Computed values

At the DFT-PBEsol level, Zr6ZnP2 (P-62m) shows an incompressibility of 134 GPa.
At the PET-OMAD-S (machine-learned potential) level, tetragonal ordered Ga₀.₈Al₀.₂Sb (I-4) shows an incompressibility of 49 GPa.
According to DFT-PBEsol, rhombohedral Sn₂ZnCoO₆ (R3) has an incompressibility of 168 GPa.
At the MACE-MPA-0 (machine-learned potential) level, rhombohedral BiTaNa₂O₆ (R3) shows an incompressibility of 114 GPa.
According to PET-OMat-S (machine-learned potential), orthorhombic Al₃Cu₄ (Immm) has an incompressibility of 117 GPa.
According to BEEF-vdW, monoclinic AgAuRb₂Se₂ (C2/m) has an incompressibility of 14 GPa.
At the DFT-PBEsol level, orthorhombic Mg₃HgSeTe₃ (Amm2) shows an incompressibility of 39 GPa.
At the DFT-PBEsol level, monoclinic Rh₄CdMg₃Ge₂ (Cm) shows an incompressibility of 113 GPa.
According to DFT-PBEsol, Li3Lu3ZnAg2 (P-6) has an incompressibility of 54 GPa.
According to DFT-PBEsol, MgZnHgO3 (P2/m) has an incompressibility of 131 GPa.
At the PET-OMAD-S+D3(BJ) (machine-learned potential) level, tetragonal Na₂KCsSe₂ (P4mm) shows an incompressibility of 24 GPa.
At the DFT-PBEsol level, monoclinic BiMg₂Li₃O₆ (C2/m) shows an incompressibility of 98 GPa.